At the r2SCAN+rVV10 level, C13H10ClNO3S [P-1, no. 2] shows an energy of formation of -0.20 eV per atom.
According to DFT-r2SCAN, Ag3RuO4 [P-1, no. 2] has an energy of formation of -0.53 eV per atom.
At the DFT-r2SCAN level, SrPdPtSn2 [P4/nmm] shows an energy of formation of -0.78 eV per atom.
At the DFT-r2SCAN level, ZrPd15Sn4 [P4/mmm, no. 123] shows an energy of formation of -0.57 eV per atom.
According to DFT-r2SCAN, Y2Au3Al5 [Cmc21] has an energy of formation of -0.72 eV per atom.
According to DFT-r2SCAN, BaIrCuAl5 [Imm2] has an energy of formation of -0.53 eV per atom.
According to DFT-r2SCAN, Y2Ag [Cmcm] has an energy of formation of -0.18 eV per atom.
At the DFT-r2SCAN level, Hf3N2 [R3m, no. 160] shows an energy of formation of -1.50 eV per atom.
At the DFT-r2SCAN level, Sm2SiO4Se [Pbcm, no. 57] shows an energy of formation of -3.30 eV per atom.
According to r2SCAN+U, SrCaCrF7 [Pnma, no. 62] has an energy of formation of -3.78 eV per atom.
At the DFT-r2SCAN level, La6CO5 [C2/m] shows an energy of formation of -2.63 eV per atom.
At the DFT-r2SCAN level, Cs2MgPd3F12 [R-3m, no. 166] shows an energy of formation of -2.26 eV per atom.
At the DFT-r2SCAN level, YRhPd4 [Cmmm, no. 65] shows an energy of formation of -0.46 eV per atom.
At the DFT-r2SCAN level, Ti5NbCo4 [P4/mmm, no. 123] shows an energy of formation of -0.31 eV per atom.
According to DFT-r2SCAN, Zr3PS3 [I4132, no. 214] has an energy of formation of -1.79 eV per atom.
According to r2SCAN+rVV10, TlAg2AuBr6 [P1, no. 1] has an energy of formation of -0.39 eV per atom.
At the DFT-r2SCAN level, Mg6InGa [C2/m, no. 12] shows an energy of formation of -0.07 eV per atom.
According to DFT-r2SCAN, Sc4Zr2Sn3C3 [C2/c, no. 15] has an energy of formation of -0.83 eV per atom.
According to r2SCAN+rVV10, Rb2Y2TiSe6 [C2/m, no. 12] has an energy of formation of -1.79 eV per atom.
According to DFT-r2SCAN, SrAu9Sn2 [R-3m, no. 166] has an energy of formation of -0.21 eV per atom.
At the DFT-r2SCAN level, Ti2Cr2AlC3 [P63/mmc, no. 194] shows an energy of formation of -0.57 eV per atom.
At the DFT-r2SCAN level, Ca2PdSi [P21/m, no. 11] shows an energy of formation of -0.67 eV per atom.
At the DFT-r2SCAN level, Na3LaU2N6 [C2/m, no. 12] shows an energy of formation of -1.17 eV per atom.
According to DFT-r2SCAN, Ba2Cm(BO3)2Cl [P21/m] has an energy of formation of -3.11 eV per atom.